1. C1 N2 Ta3 (Amm2, No. 38), (010) surface, 13.7 Å thick film: DFT-PBEsol surface energy σ 3.47 J m-2